First-principles data

Crystal & Symmetry & Theory & net magnetization [μ_B/atom] \\
\hline
Na3AuTe2 & Ibam & r2SCAN+rVV10 & 0.00 \\